First-principles data

DFT-PBE gives Hf₂Mo₂CN in Cmmm (+3% biaxial strain parallel to (010), zero out-of-plane strain) a calculated band gap of 0.00 eV. PBE0@PBE predicts that Li5HfP3 in C2/c has a calculated band gap of 2.38 eV. GFN1-xTB (tight binding) predicts that ZrTi₃N₄ in Pm-3m (+2% strain applied along the [001] axis) has a volume of 9.5 Å³ per atom. rigid-ion Morse (force field) predicts that Fe3AlO6 in R3 (+0.8% uniaxial strain along [0001]) has an energy relative to the unstrained cell of 0.543 meV/atom and a uniaxial stress, positive in tension of 2.360 GPa.